Computed values

According to r2SCAN, fcc iridium(111) electrodes sandwiching roughly 10 Å of melt-quenched Ti3SiN4 (energy minimum of 3 small configurations, bottom-up stacking, close-packed rows parallel, lead orientations aligned) (remark: a learned potential made the glass; the film has at least partly crystallized) has a Q_Bader/A of the lower Ir of -7.0 e/nm², an electrons lost per unit area by the Ti3SiN4 (Bader analysis, negative if gained) of 13.1 e/nm² and an electrons lost per unit area by the upper Ir (Bader analysis, negative if gained) of -6.1 e/nm².